Computed values

* CoPd5C2 (space group C2): MACE-MPA-0 (machine-learned potential) bulk modulus 140 GPa